| compound | space group | functional | result |
|---|---|---|---|
| Np3Rb2CsS8 | R3m | r2SCAN+rVV10 shifted to the HSE06 gap | calculated absorption edge offset above E_g 0.12 eV; direct absorption edge (α = 10 μm⁻¹) 2.71 eV; direct absorption coefficient at 589 nm 6.0 per μm; ideal solar cell efficiency for a 0.5 μm thick absorber with direct absorption only 29.5 % |
| BiPd6Mn | P4/mmm | r2SCAN meta-GGA | shortest Mn–Pd bond length 2.76 Å; NN Pd–Pd separation 2.76 Å; shortest Pd–Bi bond length 2.84 Å |
| ZrHfO | P2_1/c | r2SCAN meta-GGA | mean imaginary part of the interband dielectric function from 800 to 2500 nm 25 |
| MnAg2SiS4 | I-42m | r2SCAN meta-GGA | magnetic moment per atom 0.00 μB/atom |
| SbP2O7 | P21/c | r2SCAN meta-GGA | average electron effective mass 2.20 m_0 |
| MoTi | Cmmm | r2SCAN meta-GGA | Drude plasma energy ħΩ_p 6.95 eV; rms band velocity at the Fermi level 5.20 ×10⁵ m/s; λ × ρ_0 5.70 ×10⁻¹⁶ Ω m²; min. plasma freq. 6.78 eV; maximum Drude plasma frequency 7.10 eV; ρ × λ (best axis) 5.42 ×10⁻¹⁶ Ω m² |
| Rb3BrClF | P21/m | r2SCAN+rVV10 | hole mass along the b-axis 3.1 m_0; hole mass m_h at 13 degrees from [101] 28 m_0; hole mass m_h at 8 degrees from [10−1] 46 m_0 |
| manganese tetrafluoride (MnF4) | P2_1/c | r2SCAN+U+rVV10 | valence-band density-of-states effective mass 24 m_0; VB effective density of states at 300 K 3e+21 cm⁻³; valence-band separation E_v1 − E_v2 within the VBM spin channel 0.00 eV |
| Pd6BBi2 | Fm-3m | r2SCAN meta-GGA | ΔE_f -0.23 eV/atom |
| CoY6Se5 | C2/m | r2SCAN meta-GGA | shortest Y–Co bond length 2.63 Å; shortest Y–Se bond length 2.90 Å |
| InY2As | R-3m | r2SCAN+rVV10 | optical dielectric constant (real part, 633 nm) 6.4; imaginary part of the dielectric constant at a wavelength of 633 nm 13 |
| CrMo6W2 | P-3m1 | r2SCAN meta-GGA | resistivity × MFP, worst axis 13.5 ×10⁻¹⁶ Ω m² |
| Sn4Pt3Rh | P2/m | r2SCAN meta-GGA | 4d-projected local density of states at the Fermi level per eV per rhodium atom 0.43; 5d-projected local density of states at the Fermi level per eV per platinum atom 0.23; 5s-projected local density of states at the Fermi level per eV per tin atom 0.062; 5p-projected local density of states at the Fermi level per eV per tin atom 0.39 |
| Cs3Tl2AgBr9 | P-3m1 | r2SCAN+rVV10 | average volume of cesium atoms by Bader partitioning 40.5 Å³; average volume of thallium atoms by Bader partitioning 21.2 Å³; average volume of silver atoms by Bader partitioning 17.9 Å³; average volume of bromine atoms by Bader partitioning 37.8 Å³ |
| FeCu2SiSe4 | I-42m | r2SCAN meta-GGA | elastic constant C11 96.0 GPa; elastic constant C12 64.3 GPa; elastic constant C13 57.7 GPa; elastic constant C33 93.8 GPa; elastic constant C44 38.4 GPa; elastic constant C66 43.1 GPa |
| NpNa2K2S4 | C2/m | r2SCAN+rVV10 shifted to the HSE06 gap | long-wavelength refractive index 1.95; ε_∞ 3.82; index of refraction n for 589 nm light 2.04; long-wavelength refractive-index anisotropy 0.133; birefringence Δn at 589 nm 0.170; Abbe value 13 |